First-principles data

cubic Ir1 Mg1 Sc1 Zr1 (F-43m), (110)-oriented surface, 14.1 Å thin film by SCAN+rVV10 (remark: doubtful: the cells may differ in a second way, such as a distortion that only some of them made, so their differences needn't come from the stated change) => work function 3.17 eV
BaInAs (Pnma), (001) surface, 9.5 Å film by HSE (remark: doubtful) => work function 3.38 eV